Formula	Case	Functional	Remark	log10 of the uptake rate on Ru(0001) over that on hydroxylated Si3N4 at 150 °C	log10 of the uptake rate on Ru(0001) over that on hydroxylated Si3N4 at 250 °C
bare Ru(0001) versus β-Si3N4(0001) with 6.0 OH and 6.0 NH per nm²	initial uptake of tricarbonyl(trimethylenemethane)ruthenium after the inhibitor acetylacetone (enol) (100 Pa; a full layer wherever it stays), precursor at 10 Pa	transition-state theory on r2SCAN+rVV10 (no better than guessing on published processes)	this method missed its lab check on sticking probabilities; first steps on ideal surfaces, not a film's selectivity; the slab has a lower form; this approach missed its lab check on selectivity; uptake on Ru(0001) is rough; uptake on hydroxylated Si3N4 may be too low	6.8	6.3